Calculated properties

At the B3LYP-D4/C-PCM with no outer waters level, aqueous [Y(C2O4)(H2O)7]⁺ (tricapped trigonal prismatic, singlet, ligand bound by 2 carboxyl O; ligand, in any protonation state: oxalate) shows a bond distance d(O–H) for the H with the most positive atomic charge of 0.969 Å, a zero-point energy of 515.2 kJ/mol and a co-ordination number of the yttrium centre of 9.